{"formula": "clean (001) surface of germanium with 2×1 periodicity", "case": "neutral B atom on Ge's site, 1.28 nm² slab cell", "xc": "r²SCAN+rVV10", "remark": "this method missed its lab check; includes a rearrangement of the surface", "layer-9-to-layer-2 segregation energy, negative values favour segregation [eV]": 0.00}
{"formula": "clean Si(001)-(2×1) surface with Sb as the topmost atomic layer", "case": "neutral In atom on Si's site, 2.36 nm² slab cell", "xc": "r²SCAN+rVV10", "remark": "this method missed its lab check", "layer-9-to-layer-2 segregation energy, negative values favour segregation [eV]": -0.75, "segregation energy from layer 9 to layer 3 (between dimer rows), negative if favorable [eV]": -0.50, "E(layer 4, between dimer rows) − E(layer 9) [eV]": -0.32, "segregation energy from the ninth to the fourth atomic layer (under a dimer row), negative if favourable [eV]": 0.15, "E(layer 6) − E(layer 9) [eV]": -0.04}